Simulation summary

At the HSE06 level, Li2Mg2O3 (space group R-3m) shows a net spin moment of 0.0 μB/atom. At the PBEsol level, Hf2NiP (space group Amm2) shows a net spin moment of 0.0 μB/atom.